We ran DFT (PBEsol) on Sb on the Te site (site 2 of 2) in Cd4SSeTe2 in R3m (1 of 8 replaced) (remark: doubtful: the moment doesn't fit the electron count, so bands are partly filled on this k-mesh) and found that its net magnetic moment of the simulation cell (spin only) is 0.630 μ_B and its maximum site-projected spin moment is 0.121 μ_B. When the neutral As vacancy (site 2 of 4) in GaAl2BAs4 in Pm (simulation box of 32 atoms) is calculated with PBE+D3, the net magnetic moment of the simulation cell (spin only) is 0.917 μ_B and the maximum site-projected spin moment is 0.578 μ_B. When As on the Sb site (next to 1 Al and 3 Ga) in Ga2AlPSb2 in P3m1 (1 of 8 replaced) is calculated with DFT (r2SCAN), the cell parameter a is 4.165 Å, the unit-cell edge length c is 10.23 Å, the avg. dopant–NN distance (4 neighbors) is 2.478 Å and the change in average atomic volume is -2.103 %. We ran DFT (PBE) on Br substituting for Se (next to 3 W) in WMoSe2S2 in P3m1 (1 in 8) (remark: doubtful: it includes the strain energy of another functional's geometry) and found that its ΔE_sub is 1.56 eV.